DFT results

| Crystal | Symmetry | System | Method | Remark | Result |
|---|---|---|---|---|---|
| ordered Ga0.2Al0.8P0.2As0.8 | R3m | (11-20)-oriented surface, thickness t = 8.0 Å | PBEsol0 | - | electron affinity 3.7 eV |
| CdHgZnTe3 | Imm2 | - | r²SCAN | - | cell parameter a 4.519 Å; unit cell dimension b 4.528 Å; c-axis lattice parameter 19.35 Å; mass per unit volume 6.384 g/cc; ⟨dNN⟩ 2.752 Å; smallest interatomic separation 2.678 Å |
| ordered Hf0.5Zr0.5S1.5Se0.5 | P3m1 | - | r²SCAN+rVV10 | - | calculated largest spacing between adjacent energy levels near the Fermi level 0.834 eV; calculated energy separation between the highest filled and lowest empty states 0.834 eV |
| Si2CGe | P63mc | P_C, 1 out of 8 | revTPSS | - | DOS near EF (about ±0.4 eV) 0.193 states/eV per atom |
| WC-type NbN | - | C_N, 1 out of 18 | r²SCAN | doubtful | DOS near EF (about ±0.4 eV) 0.165 states/eV per atom |
| tetrataenite (FeNi) | - | (110)-oriented surface, thickness t = 7.0 Å | AM05 | - | surface formation energy 3.0 J/m2 |
| InGa3Se4 | Cm | sheet, 1 layer | PET-MAD-S 1.6+D3(BJ) (machine-learned potential) | - | cleavage energy Ecl 0.3 J/m2 |
| Ni3RuPt2 | C2/m | - | MACE-MPA-0 (machine-learned potential) | - | formation enthalpy 0.0 eV/atom |
| LaPtIn | P-62m | - | PBEsol | - | cell volume per atom 23 Å^3/atom |
| WTiS4 | Imma | - | PBEsol | - | DOS near EF (about ±0.4 eV) 0.480 states/eV per atom |
| Sc2Se3 | Pnma | (010)-oriented surface, thickness t = 3.8 Å | PBE | - | VBM depth below vacuum 6.2 eV |
| Ge3H | - | 2D form, outermost H replaced by Br | HSE06 | - | calculated Eg (direct) 0.604 eV |
| IrO2 | P42/mnm | - | PBEsol | - | DOS near EF (about ±0.2 eV) 0.467 states/eV per atom |
| CoPt2Ni3 | - | (100)-oriented slab, thickness t ≈ 13 Å (ordered-cell indices), Pd substitution at the outermost Pt sites | PBE | - | E_vac − EF 4.9 eV |
| GaP | - | (110)-oriented slab, roughly 8 angstroms thick | SCAN | - | VBM depth below vacuum 5.6 eV |
| In2GaPAs2 | P3m1 | (11-20)-oriented surface, thickness t = 4.2 Å | r²SCAN | doubtful: it includes the strain energy of another functional's geometry | surface formation energy 0.5 J/m2 |